C12H26N2O10 (P-1); r²SCAN+rVV10; B/G 2.24; P-wave velocity V_P 4.73 km s⁻¹; shear-wave speed c_s 2.50 km s⁻¹; average sound velocity 2.79 km s⁻¹; T_D 418 K; minimum lattice thermal conductivity κ_min 1.4 W/(m K)